| formula | symmetry | case | theory | remark | result |
|---|---|---|---|---|---|
| rhombohedral intermetallic Nb2V3Mo | R-3m, No. 166 | (0001) plane strained biaxially by -3%, remaining dimensions unchanged | mBEEF | doubtful: the average over energy may be far from the value at the Fermi level itself, and can even change the other way | electronic DOS in a window of about ±0.2 eV centered on the Fermi energy 0.727 states/eV per atom |
| Mn2CuAl5 | Amm2 | - | r2SCAN meta-GGA | - | electronic DOS in a window of about ±0.4 eV centered on the Fermi energy 0.336 states/eV per atom; spin polarisation of the electronic states near the Fermi level -18.26 %; largest on-site spin moment 2.701 μB |
| Ta5VPt2 | P-4m2 | spins alternating (110) planes | r2SCAN meta-GGA | - | magnetic moment per atom 0.00 μB/atom |
| trigonal Fr3HBr2 | P-3m1, No. 164 | fixed Fr3HCl2 cell | r2SCAN meta-GGA | - | calculated direct gap Eg,dir 3.454 eV |